Simulation summary

1. gas-phase reaction ZrCp2(OiPr)2 → ZrCp2(OiPr) + OiPr: r²SCAN-D4//PBE0-D3(BJ) (remark: not checked against measurements) bond dissociation enthalpy at 298 K 385.6 kJ/mol
2. gas-phase reaction CrBr4 → CrBr3 + Br: r²SCAN-D4//PBE0-D3(BJ) bond dissociation enthalpy at 298 K 233.9 kJ/mol